Calculated properties

m-HfO2 (-111) slab in vacuum (P21/c, 3 cation layers), uncapped, lattice free to relax in plane, pre-relaxation areas by PBEsol on r2SCAN+rVV10 geometries (remark: not checked against measurements) => specific surface energy (mean of both faces) 1.13 J m-2, ΔE_tot w.r.t. the bulk P21/c phase 511.3 meV per cation, absolute value of the vacuum-level discontinuity across the film 0.00 eV
freestanding (110)-oriented ZrO2 thin film 8 cation layers thick, cut from the ferroelectric orthorhombic Pca2_1 phase, bulk P along [001], NH-substituted surfaces (3 O replaced per 37 Å² on each) by r2SCAN on r2SCAN+rVV10 geometries (remark: not checked against measurements) => specific surface energy (mean of both faces, relative to the crystal and free NH3 and H2O at 0 K) 3.08 J m-2, energy with respect to the bulk monoclinic (P21/c) phase and isolated NH3 and H2O molecules at 0 K 942.0 meV per cation, parent bulk phase energy with the monoclinic (P21/c) bulk set to zero 50.0 meV per cation, E(products) − E(reactants) per O replaced by NH when the bare slab reacts with NH3 and liberates H2O 1.100 eV
m-Hf0.5Zr0.5O2 (-111) slab in vacuum (P21/c, 5 cation layers), alternate-plane Hf/Zr ordering, 2×1 lateral supercell, bare surfaces by r2SCAN+rVV10 (remark: not checked against measurements) => specific surface energy (mean of both faces) 1.43 J m-2, ΔE_tot w.r.t. the bulk P21/c phase 392.3 meV per cation, absolute value of the vacuum-level discontinuity across the film 0.00 eV